ZrFe6P4 (P-6m2) by WC → N(E) within ~0.4 eV of EF 0.707 states/eV per atom
BaLa2Se3 (P-3m1), neutral vacant Se site (next to 3 Ba and 3 La), 24-site supercell, all Δμ = 0 relative to the elemental phases by DFT-r2SCAN → defect formation energy 5.11 eV